DFT results

We ran optB88-vdW+U on As at the O position in iron(II) molybdate (FeMoO₄) (space group F4̄3m) (1-in-16 replacement) (remark: doubtful: the smearing may have much effect on the result) and found that its net μ_spin per cell is 17.2 μB.
We ran r²SCAN on a neutral vacant In site in InAl₂BN₄ (space group P4̄2m) (simulation box of 32 atoms) and found that its net μ_spin per cell is 3 μB and its maximum local spin moment is 0.477 μB.
When Ir at the Zn position in cubic zinc sulphide (1-in-16 replacement) is calculated with PBEsol, the net μ_spin per cell is 3 μB and the maximum local spin moment is 1.441 μB.
We ran HISS on Cd₂₅Fe₂S₂₇ (space group R3m) (far configuration) and found that its net μ_spin per cell is 8 μB and its maximum local spin moment is 3.678 μB.
We ran PBEsol+SOC on vanadium at the Ti position in Ba₂ZrTiO₆ (space group Fm3̄m) (1-in-4 replacement) and found that its net μ_spin per cell is 0.999 μB, its maximum local spin moment is 0.840 μB and its maximum magnitude of the site-projected orbital moment is 0.112 μB.
We ran HSE06 on Co at the vanadium position in alpha-copper(II) orthovanadate (space group P1̄) (1-in-4 replacement) (remark: doubtful) and found that its net μ_spin per cell is 2 μB and its maximum local spin moment is 2.660 μB.
We ran HLE17 on a neutral Mg vacancy (site 1 of 4) in Mg7NiO8 (space group P4/mmm) (32-atom cell) and found that its net μ_spin per cell is 1.997 μB and its maximum local spin moment is 1.200 μB.
We ran PBEsol on a neutral Mn vacancy in Na2MnGeO4 (space group Pc) (32-atom cell) and found that its net μ_spin per cell is 13 μB and its maximum local spin moment is 3.906 μB.
We ran r²SCAN on a neutral vacant O site (4-fold site) in HfVO₄ (space group P2/c) (simulation box of 24 atoms) and found that its net μ_spin per cell is 4.057 μB and its maximum local spin moment is 1.075 μB.
When a neutral In vacancy (site 5 of 7) in In7N2PAs4 (space group Imm2) (28-atom cell) is calculated with r²SCAN+D3(BJ)-ATM (remark: doubtful), the net μ_spin per cell is 0.468 μB and the maximum local spin moment is 0.115 μB.
When Ag substituting for Mg (site 3 of 3) in Mg5ZnO6 (space group R3) (1 in 20) is calculated with MS1, the net μ_spin per cell is 0.998 μB and the maximum local spin moment is 0.390 μB.
When Pb substituting for Ga in Li2InGaS4 (space group I-4) (1 in 4) is calculated with r²SCAN+rVV10 (remark: doubtful: the moment doesn't fit the electron count, so bands are partly filled on this k-mesh), the net μ_spin per cell is 0.778 μB and the maximum local spin moment is 0.127 μB.
We ran r²SCAN+rVV10 on Ni substituting for Ga in Ga2Se2Te (space group I41md) (1 in 16) (remark: doubtful: the moment doesn't fit the electron count, so bands are partly filled on this k-mesh) and found that its net μ_spin per cell is 1.25 μB and its maximum local spin moment is 1.185 μB.
When a neutral vacant Tl site in Rb₄TlF₅ (space group I4) (simulation box of 40 atoms) is calculated with rMS-RPBEl, the net μ_spin per cell is 1.001 μB and the maximum local spin moment is 0.402 μB.
When C substituting for N (site 1 of 2) in CaSiN2 (space group Pna21) (1 in 16) is calculated with r²SCAN+D3(BJ)-ATM, the net μ_spin per cell is 1 μB and the maximum local spin moment is 0.415 μB.
We ran r²SCAN+rVV10 on Lu substituting for Ba (6-fold site) in Ba3MoO6 (space group C2/m) (1 in 12) and found that its net μ_spin per cell is 1 μB and its maximum local spin moment is 0.290 μB.
When C at the N position (site 2 of 3) in α-triphosphorus pentanitride (space group C2/c) (1-in-20 replacement) is calculated with BLYP, the net μ_spin per cell is 1 μB and the maximum local spin moment is 0.355 μB.
When Na₆Np₂O₇N (space group P1) (far configuration) is calculated with PBEsol, the net μ_spin per cell is 6 μB and the maximum local spin moment is 1.518 μB.
We ran PBEsol on a neutral vacant B site in TaMnB₄ (space group P6/mmm) (simulation box of 48 atoms) (remark: doubtful) and found that its net μ_spin per cell is 0.164 μB.
We ran r²SCAN on Cu at the Mg position in magnesium metasilicate perovskite (1-in-8 replacement) and found that its net μ_spin per cell is 1 μB and its maximum local spin moment is 0.689 μB.
We ran r²SCAN on Y substituting for Zr in ZrO2 (space group Pca21) (1 in 8) and found that its net μ_spin per cell is 1 μB and its maximum local spin moment is 0.367 μB.
We ran PBEsol+SOC on Ni substituting for Li in ilmenite-type LiNbO3 (space group R-3) (1 in 8) and found that its net μ_spin per cell is 0.999 μB, its maximum local spin moment is 1.063 μB and its maximum magnitude of the site-projected orbital moment is 0.138 μB.
When a neutral vacant F site in lanthanum fluoride sulfide (LaSF) (space group P6₃/mmc) (simulation box of 24 atoms) is calculated with PBEsol (remark: doubtful), the net μ_spin per cell is 0.407 μB and the maximum local spin moment is 0.050 μB.
We ran rVV10 on a neutral Si-on-Cl antisite (site 1 of 2) in silicon dichloride (SiCl₂) (space group Pnma) (simulation box of 24 atoms) and found that its net μ_spin per cell is 1 μB and its maximum local spin moment is 0.335 μB.
When a neutral In-on-As antisite (site 2 of 4) in In2AlPAs2 (space group P3m1) (48-atom cell) is calculated with PBE0 (remark: doubtful), the net μ_spin per cell is 0.500 μB and the maximum local spin moment is 0.103 μB.
We ran PBEsol+SOC on Ba substituting for La in LaCoH6 (space group R-3m) (1 in 4) and found that its net μ_spin per cell is 0.959 μB, its maximum local spin moment is 0.293 μB and its maximum magnitude of the site-projected orbital moment is 0.003 μB.
We ran HSE06 on Fe substituting for Mn (4-fold site) in Y3Mn3S8 (space group R-3m) (1 in 6) (remark: not the ground state) and found that its net μ_spin per cell is 29 μB and its maximum local spin moment is 4.480 μB.
When Ru substituting for Fe in FeCo7 (space group Fm-3m) (1 in 4) is calculated with r²SCAN (remark: doubtful), the net μ_spin per cell is 61.26 μB.
When Ba at the K position in Rb₄K₂Fe₂O₅ (space group Cm) (1-in-4 replacement) is calculated with PBEsol (remark: doubtful), the net μ_spin per cell is 0.101 μB and the maximum local spin moment is 2.900 μB.
We ran r²SCAN on Sc at the Fe position in LiLa₂FeO₆ (space group R3̄) (1-in-4 replacement) (remark: not the ground state) and found that its net μ_spin per cell is 7.001 μB and its maximum local spin moment is 2.485 μB.
When P at the O position (site 1 of 3) in caesium carbonate (Cs₂CO₃) (space group P2₁/c) (1-in-12 replacement) is calculated with LDA, the net μ_spin per cell is 1 μB and the maximum local spin moment is 0.180 μB.
We ran PBEsol on Mo at the Y position in fergusonite yttrium niobate (1-in-4 replacement) and found that its net μ_spin per cell is 3 μB.